First-principles data

## rhombohedral AlTlNa₂F₆ (R3, no. 146)
DFT (r2SCAN) results
effective mass of electrons: 0.92 m_0

## orthorhombic ordered Ba₀.₅Ca₀.₅Si (Amm2, no. 38)
DFT (r2SCAN) results
average interband ε₂ between 800 and 2500 nm: 8.9

## orthorhombic SnAu₂CaS₄ (I222, no. 23)
r2SCAN+rVV10 results
electron m* (∥ b): 0.34 m_0
conduction-band effective mass along a: 0.35 m_0
electron effective mass m_e* along the c direction: 1.1 m_0

## orthorhombic RhCdNa₂F₈ (Cmmm, no. 65)
DFT (r2SCAN) results
hole effective mass along the a axis: 33 m_0